Simulation summary

crystal & symmetry & case & method & remark & result \\
\hline
Al2Mo & P4/mmm & - & DFT-PBEsol & - & density of states within about 0.4 eV of the Fermi energy 0.462 states/eV per atom \\
HfV2TiSi8 & Cm & (001) biaxial strain, ε = +1% & DFT-r2SCAN & - & density of states within about 0.4 eV of the Fermi energy 0.430 states/eV per atom; strain energy 2.062 meV per atom; average in-plane normal stress (+ tensile, − compressive) 2.290 GPa \\
TaWMo2Se8 & Pmm2 & (010) biaxial strain, ε = +2.25% & vdW-DF-cx & - & density of states within about 0.4 eV of the Fermi energy 0.239 states/eV per atom \\
ZrPbSi2Ge4 & Pm & - & DFT-r2SCAN & - & density of states within about 0.4 eV of the Fermi energy 0.358 states/eV per atom \\
Pt7Si4 & Imm2 & (100) biaxial strain, ε = +0.5% & WC & - & density of states within about 0.4 eV of the Fermi energy 0.322 states/eV per atom \\
CoNi3Cu2Sn6 & P-3m1 & - & DFT-r2SCAN & - & density of states within about 0.4 eV of the Fermi energy 0.491 states/eV per atom \\
Hf5NbC6 & C2/m & - & TPSS & - & density of states within about 0.4 eV of the Fermi energy 0.183 states/eV per atom \\
PtInSn & I-4m2 & - & WC & - & density of states within about 0.4 eV of the Fermi energy 0.322 states/eV per atom \\
TaPt7Si8 & Pm & - & SCAN & - & density of states within about 0.4 eV of the Fermi energy 0.285 states/eV per atom \\
Cu3O2Se & P-6m2 & at 5 gigapascals & DFT-PBEsol & doubtful & density of states within about 0.4 eV of the Fermi energy 0.505 states/eV per atom \\
ScMnSi & P-62m & moments aligned ferromagnetically & DFT-PBEsol & - & density of states within about 0.4 eV of the Fermi energy 0.626 states/eV per atom; electron spin polarization in an energy window around EF -25.51 %; highest spin moment of any atom 2.052 Bohr magnetons \\
Ta3CN2 & Amm2 & - & DFT-r2SCAN & - & density of states within about 0.4 eV of the Fermi energy 0.225 states/eV per atom \\